HgLiRb2F6 (Fm-3m, No. 225)
functional: DFT-PBEsol
isotropic aggregate V_P: 3.418 km s⁻¹

Zn2HgCd3Te6 (Pm, No. 6), Cl_Te center (next to 1 Cd and 3 Zn), 1/12 substitution
functional: DFT (LDA)
remark: doubtful: it includes the strain energy of another functional's geometry
substitutional energy: 0.4 eV

Cu6PtRh (P4/mmm, No. 123), Ni_Rh center, 1/4 substitution
functional: DFT-r2SCAN
N(E) within ~0.4 eV of E_F: 0.641 states/eV per atom

CdZnCaTeO6 (R3, No. 146)
functional: DFT-HSE06
reciprocal of the direction-averaged inverse hole effective mass: 3.003 m0
enthalpy of mixing ΔH_mix from the R3 end members CaZn2TeO6 and CaCd2TeO6: 32.84 meV per atom

MnFr2Cl4 (I4/mmm, No. 139), V_Cl⁰ center (next to 1 Mn), supercell size: 28 atoms, reference: pure elements
functional: DFT-PBEsol
remark: doubtful
formation enthalpy: 3.9 eV

Nb3As2P (Imm2, No. 44)
functional: BEEF-vdW
N(E) within ~0.4 eV of E_F: 0.288 states/eV per atom

Au2Ag7 (C2/m, No. 12)
functional: DFT-r2SCAN
formation energy: 0.0 eV per atom

Au6SrSi (10-10) surface (R-3m, No. 166), film thickness 9.7 Å
functional: vdW-DF
remark: doubtful: it includes the strain energy of another functional's geometry
surface energy: 0.6 J m⁻²